* Y2TaNbSi2 in P-4m2, H_i^0 defect, vs. pure elements, 24 atoms/cell: SevenNet-l3i5 (machine-learned potential) E_f -0.65 eV
* Ca2Pd3Sb4 in I4/mmm, Va_Pd^0 defect (site 2 of 3), vs. pure elements, 36 atoms/cell: PBEsol E_f 1.16 eV
* Ba2CuAuO4 in P4/mmm, Va_Cu^0 defect, vs. pure elements, 32 atoms/cell: HSE06 (remark: doubtful: it includes the strain energy of another functional's geometry) E_f 3.24 eV
* Al6N3P2As in Pm, N_P^0 defect (site 1 of 2), vs. pure elements, 24 atoms/cell: r²SCAN E_f -0.77 eV
* Cd3ZnSSe3 in Amm2, Va_Se^0 defect (next to 2 Cd and 2 Zn), vs. pure elements, 32 atoms/cell: HSE06 (remark: doubtful: it includes the strain energy of another functional's geometry) E_f 3.37 eV
* Zn8S3Te5 in Pm, Va_Zn^0 defect (site 8 of 8), vs. pure elements, 32 atoms/cell: r²SCAN E_f 2.32 eV
* Ti3Co2Pd2As4 in Pm, Va_Co^0 defect (11-fold site), vs. pure elements, 33 atoms/cell: r²SCAN E_f 0.46 eV
* Hf6RuAl2 in P-62m, Ru_Al^0 defect, vs. pure elements, 27 atoms/cell: MS-PBEl (remark: doubtful: it includes the strain energy of another functional's geometry) E_f 0.53 eV
* Ti4CuBi2 in C2/c, Ti_Bi^0 defect, vs. pure elements, 28 atoms/cell: LDA (remark: doubtful: it includes the strain energy of another functional's geometry) E_f 1.94 eV
* FeCo3 in R-3m, Va_Fe^0 defect, iron-rich, 36 atoms/cell: BEEF-vdW (remark: doubtful: it includes the strain energy of another functional's geometry) E_f 1.25 eV
* ScBiSe in P4/nmm, H_i^0 defect, vs. pure elements, 24 atoms/cell: LDA (remark: doubtful: it includes the strain energy of another functional's geometry) E_f 0.12 eV
* Pb6S2Se3Te in P-3m1, S_i^0 defect, vs. pure elements, 36 atoms/cell: rev-vdW-DF2 (remark: doubtful: it includes the strain energy of another functional's geometry) E_f 1.15 eV